Simulation summary

When SnGeSiC (Pmn21, no. 31) is calculated with LDA (remark: doubtful: it includes the strain energy of another functional's geometry), the mixing enthalpy with respect to Pmn21 Ge2SiC and Pmn21 Sn2SiC is -17.55 meV atom⁻¹.